Computed values

| Compound | System | Theory | Remark | Result |
|---|---|---|---|---|
| low-density amorphous InGaZnO4 (5.24 g/cm³) | O atom (bonded to 2 In and 1 Zn at 1.97 to 2.10 Å), sample 4, generated by quenching, no defect introduced | r2SCAN with semicore states | such values missed their lab check; a learned potential made the glass; the sign means little, as η is near 1 | ¹⁷O QCC (C_Q) 4.77 MHz |
| amorphous Ga2O3 (a-Ga2O3) | O atom (bonded to 3 Ga at 1.81 to 2.02 Å), sample 2, generated by quenching, no defect introduced | LAK on r2SCAN geometries | such values missed their lab check; a learned potential made the glass | ¹⁷O QCC (C_Q) 4.24 MHz |
| non-crystalline In-Ga oxide of metal composition In:Ga = 3:1 | O atom (bonded to 3 In and 1 Ga at 1.90 to 2.33 Å), sample 3, generated by quenching, no defect introduced | r2SCAN with semicore states | such values missed their lab check; a learned potential made the glass | ¹⁷O QCC (C_Q) -1.76 MHz |
| a-In–Ga–Zn–O with cation ratio In:Ga:Zn = 1:2:1 | O atom (bonded to 3 Ga; 3.42 Å from the defect) at an O vacancy holding two H (charge +2; as one H on metal and a hydroxyl; the missing O was bonded to 1 In, 2 Ga and 1 Zn; nearest metals Ga at 1.7 Å, Ga at 2.2 Å, In at 2.4 Å, Zn at 2.5 Å and Zn at 3.6 Å) | DFT (r2SCAN) | such values missed their lab check; a learned potential made the glass | ¹⁷O QCC (C_Q) 6.00 MHz; quadrupolar asymmetry parameter η_Q 0.33 |
| a-In–Ga–Zn–O with cation ratio In:Ga:Zn = 2:2:1 | O atom (bonded to 1 In, 1 Ga and 2 Zn; 3.49 Å from the defect) at interstitial H (charge +1; as a hydroxyl; nearest metals Zn at 2.3 Å, Zn at 2.5 Å, In at 2.7 Å, Ga at 2.9 Å and Ga at 3.0 Å) | DFT (r2SCAN) | such values missed their lab check; a learned potential made the glass; includes a lasting rearrangement of the glass | ¹⁷O QCC (C_Q) -2.35 MHz; quadrupolar asymmetry parameter η_Q 0.35 |
| amorphous In-Ga oxide (In:Ga = 1:2) | O atom (bonded to 3 Ga; 2.84 Å from the defect) at an O vacancy (charge 0; the missing O was bonded to 2 In and 2 Ga; nearest metals Ga at 1.5 Å, In at 1.9 Å, In at 2.3 Å, Ga at 2.5 Å and Ga at 3.4 Å) | LAK on r2SCAN geometries | such values missed their lab check; a learned potential made the glass | ¹⁷O QCC (C_Q) 5.78 MHz |
| a-In–Ga–Zn–O with cation ratio In:Ga:Zn = 1:1:2 | O atom (bonded to 1 In, 2 Ga and 1 Zn at 1.85 to 2.31 Å), sample 3, generated by quenching, no defect introduced | DFT (r2SCAN) | such values missed their lab check; a learned potential made the glass | ¹⁷O QCC (C_Q) 3.28 MHz; quadrupolar asymmetry parameter η_Q 0.40 |
| amorphous In-Ga-Zn oxide (In:Ga:Zn = 4:1:1) | O atom (bonded to 4 In; 2.82 Å from the defect) at an O vacancy (charge +2; the missing O was bonded to 3 In and 1 Ga; nearest metals In at 2.2 Å, Ga at 2.2 Å, In at 2.4 Å, In at 2.7 Å and Zn at 3.0 Å) | LAK on r2SCAN geometries | such values missed their lab check; a learned potential made the glass; includes a lasting rearrangement of the glass | ¹⁷O QCC (C_Q) 3.69 MHz |
| a-In–Ga–Zn–O with cation ratio In:Ga:Zn = 1:3:2 | O atom (bonded to 2 Ga and 2 Zn; 3.17 Å from the defect) at an O vacancy (charge 0; the missing O was bonded to 1 In, 1 Ga and 2 Zn; nearest metals Ga at 1.5 Å, Zn at 1.5 Å, Zn at 2.3 Å, In at 2.7 Å and Ga at 3.4 Å) | LAK on r2SCAN geometries | such values missed their lab check; a learned potential made the glass; the sign means little, as η is near 1 | ¹⁷O QCC (C_Q) -2.23 MHz |
| a-In–Ga–Zn–O with cation ratio In:Ga:Zn = 2:1:1 | O atom (bonded to 2 In and 1 Ga at 1.81 to 2.13 Å), sample 5, generated by quenching, no defect introduced | DFT (r2SCAN) | such values missed their lab check; a learned potential made the glass | ¹⁷O QCC (C_Q) 5.01 MHz; quadrupolar asymmetry parameter η_Q 0.45 |
| a-In–Ga–Zn–O with cation ratio In:Ga:Zn = 1:3:6 | O atom (bonded to 2 Ga and 1 Zn; 3.00 Å from the defect) at an O vacancy (charge 0; the missing O was bonded to 1 Ga and 3 Zn; nearest metals Zn at 2.1 Å, Zn at 2.1 Å, Zn at 2.5 Å, Ga at 2.6 Å and Ga at 3.1 Å) | HSE06 on r2SCAN geometries | such values missed their lab check; a learned potential made the glass | ¹⁷O QCC (C_Q) 5.40 MHz |
| amorphous In-Ga-Zn oxide (In:Ga:Zn = 10:1:1) | O atom (bonded to 2 In and 1 Zn; 3.13 Å from the defect) at an O vacancy (charge +2; the missing O was bonded to 3 In; nearest metals In at 2.1 Å, In at 2.3 Å, In at 2.5 Å, In at 2.9 Å and In at 3.4 Å) | HSE06 on r2SCAN geometries | such values missed their lab check; a learned potential made the glass | ¹⁷O QCC (C_Q) 5.81 MHz |
| amorphous In-Ga-Zn oxide (In:Ga:Zn = 3:1:2) | O atom (bonded to 1 In, 1 Ga and 2 Zn at 1.91 to 2.11 Å), defect-free, quenched sample 1 | r2SCAN with semicore states | such values missed their lab check; a learned potential made the glass | ¹⁷O QCC (C_Q) 1.68 MHz |
| amorphous In2O3 (a-In2O3) | O atom (of a hydroxyl; neighbours In at 2.18 Å (which has 5 O), In at 2.19 Å (5 O), In at 2.29 Å (7 O); H at 1.001 Å; 1.0 Å from the defect) at interstitial H (charge +1; as a hydroxyl; nearest metals In at 2.5 Å, In at 2.5 Å, In at 2.7 Å, In at 2.8 Å and In at 2.9 Å) | HSE06 on r2SCAN geometries | such values missed their lab check; a learned potential made the glass | ¹⁷O QCC (C_Q) -4.76 MHz; quadrupolar asymmetry parameter η_Q 0.10 |
| a-In–Ga–Zn–O with cation ratio In:Ga:Zn = 3:1:1 | O atom (bonded to 4 In; 2.75 Å from the defect) at an O vacancy holding one H (charge +1; as H on metal; the missing O was bonded to 1 In and 3 Zn; nearest metals Zn at 2.0 Å, Zn at 2.1 Å, Zn at 2.4 Å, In at 2.5 Å and In at 3.0 Å) | LAK on r2SCAN geometries | such values missed their lab check; a learned potential made the glass; the sign means little, as η is near 1 | ¹⁷O QCC (C_Q) 1.30 MHz |
| non-crystalline In-Ga oxide of metal composition In:Ga = 1:1 | O atom (bonded to 1 In and 2 Ga at 1.82 to 2.26 Å), sample 3, generated by quenching, no defect introduced | LAK on r2SCAN geometries | such values missed their lab check; a learned potential made the glass | ¹⁷O QCC (C_Q) 6.04 MHz |
| non-crystalline In-Zn oxide of metal composition In:Zn = 1:1 | O atom (bonded to 3 In; to 4 In without the defect; 3.57 Å from the defect) at interstitial H (charge +1; as a hydroxyl; nearest metals In at 2.6 Å, In at 2.6 Å, In at 2.7 Å, In at 2.8 Å and In at 2.8 Å) | DFT (r2SCAN) | such values missed their lab check; a learned potential made the glass; includes a lasting rearrangement of the glass | ¹⁷O QCC (C_Q) 5.01 MHz; quadrupolar asymmetry parameter η_Q 0.71 |
| a-In–Ga–Zn–O with cation ratio In:Ga:Zn = 3:2:1 | O atom (bonded to 1 In, 1 Ga and 1 Zn; 2.81 Å from the defect) at interstitial H (charge -1; as H on metal; nearest metals In at 1.9 Å, In at 1.9 Å, Zn at 2.7 Å, In at 3.2 Å and In at 3.3 Å) | HSE06 on r2SCAN geometries | such values missed their lab check; a learned potential made the glass; usually not the lowest form at this charge | ¹⁷O QCC (C_Q) 4.64 MHz |
| amorphous In-Ga-Zn oxide (In:Ga:Zn = 5:1:6) | O atom (bonded to 1 In, 1 Ga and 2 Zn; 3.92 Å from the defect) at an O vacancy (charge +2; the missing O was bonded to 2 In and 1 Zn; nearest metals Zn at 2.1 Å, In at 2.4 Å, In at 2.4 Å, Zn at 3.0 Å and In at 3.3 Å) | DFT (r2SCAN) | such values missed their lab check; a learned potential made the glass; includes a lasting rearrangement of the glass; the sign means little, as η is near 1 | ¹⁷O QCC (C_Q) -1.76 MHz; quadrupolar asymmetry parameter η_Q 0.92 |
| a-In–Ga–Zn–O with cation ratio In:Ga:Zn = 1:4:1 | O atom (bonded to 3 Ga; 2.68 Å from the defect) at an O vacancy holding two H (charge 0; as two H on metals; the missing O was bonded to 3 Ga; nearest metals Ga at 1.8 Å, Ga at 2.0 Å, Ga at 2.4 Å, Ga at 2.8 Å and Zn at 3.2 Å) | LAK on r2SCAN geometries | such values missed their lab check; a learned potential made the glass | ¹⁷O QCC (C_Q) 4.79 MHz |
| a-In–Ga–Zn–O with cation ratio In:Ga:Zn = 2:1:2 | O atom (bonded to 3 In and 1 Zn; 3.88 Å from the defect) at an O vacancy (charge +2; the missing O was bonded to 1 Ga and 3 Zn; nearest metals Ga at 1.8 Å, Zn at 2.0 Å, Zn at 2.2 Å, Zn at 2.7 Å and In at 3.6 Å) | DFT (r2SCAN) | such values missed their lab check; a learned potential made the glass | ¹⁷O QCC (C_Q) 2.08 MHz; quadrupolar asymmetry parameter η_Q 0.52 |
| amorphous In-Ga-Zn oxide (In:Ga:Zn = 5:1:3) | O atom (bonded to 2 In and 2 Zn at 1.92 to 2.34 Å), defect-free, quenched sample 1 | DFT (r2SCAN) | such values missed their lab check; a learned potential made the glass | ¹⁷O QCC (C_Q) -3.30 MHz; quadrupolar asymmetry parameter η_Q 0.58 |
| non-crystalline In-Zn oxide of metal composition In:Zn = 1:3 | O atom (bonded to 2 In and 2 Zn; 2.96 Å from the defect) at interstitial H (charge -1; as a hydroxyl; nearest metals Zn at 2.3 Å, Zn at 2.5 Å, Zn at 2.6 Å, In at 2.7 Å and Zn at 3.0 Å) | HSE06 on r2SCAN geometries | such values missed their lab check; a learned potential made the glass; it may ionize in a larger cell; metals trap two of the electrons, and in HSE06 such forms are almost never as stable as charge +1 | ¹⁷O QCC (C_Q) 1.50 MHz |